Simulation summary

r²SCAN+rVV10 run on hexagonal Ni₂PbGa₂ [P6₃/mmc] finished: density of states within about 0.2 eV of the Fermi level = 0.379 states/eV per atom